Calculated properties

Compound & Symmetry & Method & Remark & Result \\
\hline
La3O3Se & C2/m & r2SCAN & the magnetic order is undecided & largest atomic magnetic moment 0.09 Bohr magnetons; magnetization 0.08 T \\
intermetallic CeCu4Al2 & Pnma & r2SCAN & the magnetic order is undecided & largest atomic magnetic moment 0.85 Bohr magnetons; magnetization 0.10 T; abs((N_↑ − N_↓)/(N_↑ + N_↓)) at E$_{F}$ 38 %; energetic preference for ferromagnetism over the lowest-lying alternative ordering 1.1 meV per magnetic atom \\